Computed values

RPBE//r2SCAN+rVV10 predicts that the reaction Al* + 3 F* + CH3CN(g) → Al vacancy + AlF3(CH3CN)(g) at a top Al atom (originally bonded to 6 F) on α-AlF3(01-12) at its sixfold-coordinated site (1.92 nm² surface cell) (remark: not checked against measurements) has an overall reaction energy per atom removed of 2.18 eV.